First-principles data

GaPtLa (No. 62)
functional: r²SCAN+rVV10
B0: 105 GPa

Zr6HfSc2N9 (No. 162)
functional: DFT-r2SCAN
B0: 254 GPa

InSbSe (No. 6)
functional: r²SCAN+rVV10
B0: 22 GPa

Al3VO6 (P-1)
functional: r²SCAN+U
B0: 247 GPa

TeSe3O (P1)
functional: r²SCAN+D4
B0: 13 GPa

NiLu (No. 63)
functional: DFT-r2SCAN
B0: 94 GPa

MoZr3N4 (No. 221)
functional: DFT-r2SCAN
B0: 258 GPa

Nb4Ti2Sr2Ba2O13 (No. 42)
functional: DFT-r2SCAN
B0: 142 GPa

ordered BeGa0.5Al0.5AsTe (No. 6)
functional: r²SCAN+rVV10
B0: 67 GPa

Cd10GdNaO8S4 (No. 1)
functional: DFT-r2SCAN
B0: 74 GPa

molybdic oxide (MoO3) (No. 33)
functional: r²SCAN+U
B0: 38 GPa

Cd2P3Cl (No. 15)
functional: r²SCAN+rVV10
B0: 53 GPa